With HLE16, we obtain for K₃Au₂Br (P4/mmm, no. 123) a hole effective mass mh* harmonically averaged over directions of 0.386 m_0.